Computed values

compound, case, theory, remark, d(W–O) at the transition state for the bond being cleaved [Å], net atomic Bader charges summed over the adsorbate in the transition state [e], ΔE_ZPE‡ for the forward reaction [eV]
the reaction WOF4* → WF4* + O* on Si-terminated tetragonal WSi2(112) precovered with 6.4 Cl per nm², 1.24 nm² cell, rev-vdW-DF2, the layer has a lower arrangement that the search missed; the saddle has no imaginary mode on a rigid slab; the surface itself rearranges; may include a further rebuilding of the surface, 2.31, -1.49, -0.02